First-principles data

Formula & Space group & System & Theory & Remark & Result \\
\hline
YIn2Al & P4/mmm & - & HSE12s & - & C44 35.86 GPa; VRH Poisson's ratio 0.255; polycrystalline longitudinal sound velocity 4.260 km s⁻¹; transverse sound velocity v_t of the polycrystalline aggregate 2.442 km s⁻¹; Debye temperature from elastic wave velocities 284.6 K \\
rhombohedral Ca3SiO5 & R3m & -3.6% biaxial strain in the (10-10) plane & rigid-ion Morse (force field) & - & frequency of the lowest Γ-point optical mode (negative values denote imaginary frequencies) -84.86 cm^-1 \\
Cu2Pt3Ca & P6/mmm & lattice parameters set to BaPt3Cu2 values & DFT-LDA & doubtful & density of states within about 0.2 eV of the Fermi energy 0.575 states/eV per atom \\
SnGe5Se5Te & P3m1 & under 1.5 GPa & GGA-PBEsol & - & calculated direct band gap 0.416 eV \\
AlZr4InC2 & P-6m2 & - & r2SCAN meta-GGA & - & room-temperature resistivity 19.2 micro-ohm cm \\
Mn2PrSi2 & I4/mmm & - & PBEsol+SOC & - & density of states within about 0.4 eV of the Fermi energy 1.639 states/eV per atom; largest local magnetic moment (spin contribution) 1.645 μB; maximum absolute site-resolved orbital moment m_orb 1.412 μB \\
Na3Li3TePo2 & Imm2 & - & HISS+SOC & - & calculated bandgap energy 2.12 eV \\
Ti2Pd2LiAg & Amm2 & - & r2SCAN meta-GGA & without LO-TO splitting & ω_max(Γ) 463 cm^-1 \\
AlCuNi & Cmcm & -1.2% biaxial strain parallel to (010) & r2SCAN meta-GGA & - & longest Ni–neighbour distance in the first coordination sphere 3.029 angstrom; strain perpendicular to the (010) plane 0.927 % \\
Zr3MnO & Pm-3m & -1% uniaxial strain along [110] & PBEsol+DMFT & - & maximum PM-phase persistent d-shell moment 3.566 μB; maximum equal-time d-shell moment 3.725 μB \\
Y2MnZnC & P4/mmm & - & PET-OMat-S (machine-learned potential) & - & atomic volume 18.4 Å³ per atom \\
WTiS2Te2 & P3m1 & - & r2SCAN+D3(BJ) & - & density of states within about 0.2 eV of the Fermi energy 0.277 states/eV per atom \\